DFT results

r²SCAN+rVV10 predicts that SnGeSe2 (space group Pmn21) has a bulk modulus B0 of 30 GPa.
DFT-r2SCAN gives HfZrFeCu (space group F-43m) a mean atoms-in-molecules (AIM) charge on Hf of 1.24 e, a mean atoms-in-molecules (AIM) charge on Zr of 1.30 e, a mean atoms-in-molecules (AIM) charge on Fe of -1.38 e and a mean atoms-in-molecules (AIM) charge on Cu of -1.16 e.
r²SCAN+rVV10 predicts that RbTlCdSe2 (space group C2/m) has an average QTAIM atomic volume of Rb of 28.7 Å3, an average QTAIM atomic volume of Tl of 36.4 Å3, an average QTAIM atomic volume of Cd of 21.7 Å3 and an average QTAIM atomic volume of Se of 37.5 Å3.
DFT-r2SCAN predicts that BaPdPtO6 (space group P312) has an in-plane (ab) hole effective mass of 5.1 m_0.
DFT-r2SCAN gives Nb6WRh (space group Pm-3) an ε2 at 0.5 eV excluding the intraband (Drude) term of 113, an ε2 at 0.75 eV excluding the intraband (Drude) term of 82, an ε2 at 1 eV excluding the intraband (Drude) term of 68, an ε2 at 1.25 eV excluding the intraband (Drude) term of 56, an ε2 at 1.5 eV excluding the intraband (Drude) term of 41 and an ε2 at 2 eV excluding the intraband (Drude) term of 35.
DFT-r2SCAN gives Ta5W4Pt (space group P4/mmm) a real relative permittivity (n² − k²) at 633 nm of -3.9 and an Im(ε) at 633 nm of 23.
DFT-r2SCAN predicts that Sc6Cu5Ge (space group Immm) has a single-crystal elastic constant C11 of 166 GPa, a single-crystal elastic constant C12 of 75.3 GPa, a single-crystal elastic constant C13 of 50.8 GPa, a single-crystal elastic constant C22 of 142 GPa, a single-crystal elastic constant C23 of 71.4 GPa and a single-crystal elastic constant C33 of 155 GPa.
DFT-r2SCAN gives Sc2HfGe2 (space group P4/mbm) a dNN(Ge–Ge) of 2.74 Å, a Hf–Ge nearest-neighbor distance of 2.77 Å and a Sc–Ge nearest-neighbor distance of 2.77 Å.
DFT-r2SCAN predicts that Ba7H12Br2 (space group P-6) has an enthalpy of formation of -0.94 eV per atom.
DFT-HSE06 gives C6H14CuO8 (space group P21/c) a calculated direct gap Eg^dir of 4.40 eV.
DFT-r2SCAN predicts that Ce3Si2S8Br (space group C2/c) has a width of the fully spin-polarized energy window below the VBM of 0.03 eV and a width of the fully spin-polarized energy window above the CBM of 0.03 eV.
DFT-r2SCAN predicts that Pb4ScTa3O13 (space group R3m) has an electron mass m* in the basal (ab) plane of 0.44 m_0 and an effective mass of electrons along the crystallographic c axis of 0.35 m_0.
r²SCAN+rVV10 gives IrTe6Cl3 (space group R-3c) a single-crystal elastic constant C11 of 42.6 GPa, a single-crystal elastic constant C12 of 13.1 GPa, a single-crystal elastic constant C13 of 13.9 GPa, a single-crystal elastic constant C33 of 66.2 GPa, a single-crystal elastic constant C44 of 4.6 GPa and a single-crystal elastic constant C14 of 5.9 GPa.
r²SCAN+rVV10 shifted to the HSE06 gap gives Ba3Ca3As2P4 (space group P-62m) a long-wavelength refractive index of 2.74, a high-frequency dielectric constant ε∞ of 7.49, a 589 nm refractive index of 3.34, a Δn (long-wavelength limit) of 0.564, a double refraction for 589 nm light of 1.096 and an energy at which direct absorption first reaches 1 per micrometre of 1.75 eV.
DFT-r2SCAN gives MnNi3Rh4 (space group Pmma) a mean atoms-in-molecules (AIM) charge on Mn of 0.84 e, a mean atoms-in-molecules (AIM) charge on Ni of 0.15 e and a mean atoms-in-molecules (AIM) charge on Rh of -0.32 e.
r²SCAN + spin-orbit coupling predicts that Bi12CoO20 (space group I23) has an orbital moment per Co atom (M ∥ a) of 0.035 Bohr magnetons.
DFT-r2SCAN predicts that half-Heusler TiIrSb has an Ir–Sb nearest-neighbor distance of 2.66 Å and a Ti–Ir nearest-neighbor distance of 2.66 Å.
DFT-r2SCAN gives Ti2MnIr (space group P4/mmm) an enthalpy of formation of -0.67 eV per atom.
r²SCAN+rVV10 predicts that Sn2AsSe (space group R-3m) has an electric field gradient Vzz at Se of 0.84 ×10²¹ V/m² and a ηQ(Se) of 0.00.
DFT-r2SCAN gives β-LaNiSb3 a Ni–Sb nearest-neighbor distance of 2.55 Å, a dNN(Sb–Sb) of 3.05 Å and a La–Sb nearest-neighbor distance of 3.28 Å.
DFT-r2SCAN gives Ca3Mg7Ga4 (space group C2/m) an ε2 at 3 eV excluding the intraband (Drude) term of 10 and an ε2 at 5 eV excluding the intraband (Drude) term of 3.4.
DFT-HSE06 gives Zn3As2O6 (space group Pbam) a calculated direct gap Eg^dir of 4.81 eV and a calculated band gap with SOC of 4.80 eV.
r²SCAN shifted to the HSE06 gap predicts that Y3IrO7 (space group P21/m) has a long-wavelength refractive index of 2.35, a high-frequency dielectric constant ε∞ of 5.52, a 589 nm refractive index of 2.33, a Δn (long-wavelength limit) of 0.203, a double refraction for 589 nm light of 0.901 and an energy at which direct absorption first reaches 1 per micrometre of 1.77 eV.
DFT-r2SCAN predicts that SrCaAl (space group C2/m) has an average QTAIM atomic volume of Sr of 27.3 Å3, an average QTAIM atomic volume of Ca of 39.0 Å3 and an average QTAIM atomic volume of Al of 47.4 Å3.
r²SCAN+rVV10 gives C4H12Si (space group Pnma) a single-crystal elastic constant C11 of 12.1 GPa, a single-crystal elastic constant C12 of 4.4 GPa, a single-crystal elastic constant C13 of 3.6 GPa, a single-crystal elastic constant C22 of 9.4 GPa, a single-crystal elastic constant C23 of 3.5 GPa and a single-crystal elastic constant C33 of 13.6 GPa.
DFT-r2SCAN gives Ag4S2F3 (space group C2/c) an average QTAIM atomic volume of Ag of 16.9 Å3, an average QTAIM atomic volume of S of 19.3 Å3 and an average QTAIM atomic volume of F of 12.5 Å3.
r²SCAN+U gives CaV4O10 (space group Pmm2) a V 3d orbital occupancy per atom of 2.9, a centroid of the occupied V 3d PDOS (E_VBM = 0) of -4.58 eV, an O 2p orbital occupancy per atom of 4.8 and a centroid of the occupied O 2p PDOS (E_VBM = 0) of -4.17 eV.
DFT-r2SCAN predicts that La2RhIr3As4 (space group P-4m2) has a logarithmic volume derivative of the magnetic moment of 4.12 and a hydrostatic bulk modulus of 155 GPa.
r²SCAN+U gives Cu3SnF8 (space group C222) an average QTAIM atomic volume of Cu of 12.9 Å3, an average QTAIM atomic volume of Sn of 9.4 Å3 and an average QTAIM atomic volume of F of 15.3 Å3.
DFT-r2SCAN predicts that AgPb2TeO6 (space group R3) has a mean atoms-in-molecules (AIM) charge on Ag of 0.78 e, a mean atoms-in-molecules (AIM) charge on Pb of 1.53 e, a mean atoms-in-molecules (AIM) charge on Te of 3.30 e and a mean atoms-in-molecules (AIM) charge on O of -1.19 e.
DFT-r2SCAN predicts that Cu2PtGa (space group P21/m) has an electric field gradient Vzz at Ga of -5.52 ×10²¹ V/m², a ηQ(Ga) of 0.93, a magnitude of CQ(Ga) of 22.8 MHz and a Ga NQR frequency ν_NQR (highest line) of 13.0 MHz.
DFT-r2SCAN predicts that TiFeIr6 (space group P4/mmm) has a magnitude of the spin contribution to the iron magnetic moment in the presence of SOC of 3.25 Bohr magnetons.